DFT results

Task: estimate the HSE06 ΔSCF on r2SCAN+rVV10 geometries result for an N atom (in C12H29N3Ta; bonded to 2 C and Ta; one of 2 alike) of reacted Ta(NtBu)(NEt2)3 (split into C12H29N3Ta (on O and Zr) and C4H10N (on Zr)) on clean (-111) face of ZrO2 in the monoclinic phase (coverage 0.56 per nm²) (remark: its lab check passed, but had no case like this; other products may be lower).
Answer: N 1s core-level binding energy (CLBE, from the surface's pre-adsorption vacuum level, aligned to one measured peak) 403.54 eV

Q: What does HSE06 ΔSCF on r2SCAN+rVV10 geometries give for an N atom (in C4H10N; bonded to 2 C, and to 2 Zn of the surface) of the adsorbed product of the step SiH2(NEt2)2 → SiH2(NEt2)* + NEt2* on clean (10-10) surface of wurtzite ZnO (coverage 0.75 per nm²) (remark: its lab check passed, but had no case like this; the product may have lower forms)?
A: The N 1s core-level binding energy (CLBE, from the surface's pre-adsorption vacuum level, aligned to one measured peak) is 403.15 eV.

Q: What does PBEsol ΔSCF on r2SCAN+rVV10 geometries give for an N atom (in C4H11GaN2; bonded to 2 C and Ga; accepting an H bond from O; one of 2 alike) of the adsorbed product of the step O-Ga(NMe2)2* + H → O-Ga(NMe2)(NMeCH2)* + H2 (earlier: Ga(NMe2)3 monomer binds at O-H and loses NMe2 as HNMe2) on α-cristobalite SiO2(101) with 4.9 single silanols per nm² (coverage 0.61 per nm²) (remark: its lab check passed, but had no case like this; the product may have lower forms)?
A: The N 1s core-level binding energy (CLBE, from the surface's pre-adsorption vacuum level, aligned to one measured peak) is 404.47 eV.

Task: estimate the r2SCAN ΔSCF on r2SCAN+rVV10 geometries result for an N atom (in C5H16NSi2; bonded to H and 2 Si, and to Si of the surface; donating an H bond to N) of reacted SiMe3(NHSiMe3) (split into C5H16NSi2 (on N and Si) and CH3 (on Si)) on bare β-Si3N4 (0001) surface (coverage 0.67 per nm²) (remark: its lab check passed, but had no case like this; the surface is metastable, as it has a lower form; other products may be lower).
Answer: N 1s core-level binding energy (CLBE, from the surface's pre-adsorption vacuum level, aligned to one measured peak) 404.52 eV, ΔBE(N 1s) vs. the substrate peak 1.88 eV, N 1s initial-state shift vs. the substrate line 1.69 eV and N 1s core-level shift from the substrate line (final-state part only) 0.19 eV

Q: What does RPBE ΔSCF on r2SCAN+rVV10 geometries give for an N atom (bonded to 3 Si, and to Ta of the surface) of intact adsorbed trisilylamine on bare cubic TaN(100), distorted (coverage 0.65 per nm²) (remark: its lab check passed, but had no case like this; the thin slab distorts; the surface is metastable, as it has a lower form; the slab is probably too thin, so it may be 0.4 eV off; at best metastable, as a reacted form is lower; a bond of the surface opens)?
A: The BE(N 1s) relative to the Fermi edge with single-line experimental calibration is 398.47 eV and the ΔBE(N 1s) vs. the substrate peak is 0.02 eV.

Task: estimate the HSE06 ΔSCF on r2SCAN+rVV10 geometries result for an N atom (in C6H18N3Ti; bonded to 2 C and Ti) of the adsorbed product of the step O-H* + Ti(NMe2)4 → O-Ti(NMe2)3* + HNMe2 on OH-terminated bixbyite In2O3(111) with a bridging OH density of 3.4 nm⁻² (coverage 0.56 per nm²) (remark: its lab check passed, but had no case like this; the product may have lower forms).
Answer: N 1s core-level binding energy (CLBE, from the surface's pre-adsorption vacuum level, aligned to one measured peak) 402.60 eV

Q: What does HSE06 ΔSCF on r2SCAN+rVV10 geometries give for an N atom (bonded to 2 C and Zr; one of 3 alike) of intact adsorbed Zr(NMe2)4 on non-crystalline Al2O3 carrying 7.2 OH per nm² of surface (coverage 0.45 per nm²) (remark: its lab check passed, but had no case like this; one small patch, and a learned potential made the glass; the surface is metastable, as it has a lower form; at best metastable, as a reacted form is lower)?
A: The N 1s core-level binding energy (CLBE, from the surface's pre-adsorption vacuum level, aligned to one measured peak) is 402.94 eV.

Task: estimate the PBEsol ΔSCF on r2SCAN geometries result for an added N atom (bonded to 2 Si at 1.64 to 1.67 Å and 1 Ti at 1.98 Å; 1.9 Å into the amorphous SiO2 from the electrode's outer plane) at N on O's site (1.9 Å into the amorphous SiO2 from the electrode's outer plane) in a stack of amorphous SiO2 sandwiched between TiN(001) electrodes with 1.7 additional O atoms/nm² (remark: atoms' shifts narrowly missed their lab check; one small model of the interface).
Answer: N 1s XPS peak position in binding energy (E_F = 0, calibrated to one measured peak) 396.36 eV, E_B(N 1s) − mean E_B(N 1s, defect-free electrode interior) -1.08 eV, initial-state part of ΔE_B(N 1s) w.r.t. the mean E_B of interior electrode sites with the defect absent -2.10 eV and final-state shift ΔE_final(N 1s) from the defect-free electrode-interior average 1.02 eV

Q: What does PBEsol ΔSCF on r2SCAN+rVV10 geometries give for an N atom (in C12H29N3Ta; bonded to 2 C and Ta; one of 2 alike) of the adsorbed product of the step O-H* + Ta(NtBu)(NEt2)3 → O-Ta(NtBu)(NEt2)2* + HNEt2 on amorphous HfO2 with 6.7 OH per nm² (coverage 0.84 per nm²) (remark: its lab check passed, but had no case like this; one small patch, and a learned potential made the glass; the product may have lower forms)?
A: The N 1s core-level binding energy (CLBE, from the surface's pre-adsorption vacuum level, aligned to one measured peak) is 401.93 eV.

Task: estimate the RPBE ΔSCF on r2SCAN+rVV10 geometries result for an N atom (bonded to 2 C and Hf; one of 2 alike) of intact adsorbed HfCp(NMe2)3 on pristine tungsten (110) substrate (coverage 0.88 per nm²) (remark: its lab check passed, but had no case like this; partly dissociated, with a bond stretched by over 18%).
Answer: BE(N 1s) relative to the Fermi edge with single-line experimental calibration 397.79 eV

Task: estimate the r2SCAN ΔSCF on r2SCAN+rVV10 geometries result for an N atom (bonded to 2 C and Zr, and to Ge of the surface; one of 2 alike) of intact adsorbed Zr(NMe2)4 on clean Ge(100)-p(2×2) with buckled dimers (coverage 0.78 per nm²) (remark: its lab check passed, but had no case like this).
Answer: N 1s core-level binding energy (CLBE, from the surface's pre-adsorption vacuum level, aligned to one measured peak) 403.71 eV